DFT results

cubic CoAsS (P213), Se-for-As substitution, 1 of 8 replaced
functional: LAK
remark: doubtful: it includes the strain energy of another functional's geometry
ΔE_sub: 0.67 eV